a-In-Ga-Zn-O (In:Ga:Zn = 10:1:1) containing an O_i defect, at a site where it rests at charge 0 as a peroxide ion, with O bonded to In at 2.29 Å, In at 2.37 Å, and O bonded to Zn at 2.07 Å, In at 2.18 Å, In at 2.30 Å, Fermi level at the conduction band minimum, against ½O2 by DFT-r2SCAN (remark: a learned potential made the glass; not checked against measurements, and a related check on crystals missed; one site in one model) → formation energy (charge 0) 0.91 eV, formation energy (charge -2) -0.16 eV
gas-phase dissociation GaMe2(SMe) → GaMe2 + SMe by r²SCAN-D4//ωB97X-D3(BJ) (remark: not checked against measurements) → bond dissociation energy at 0 K 3.48 eV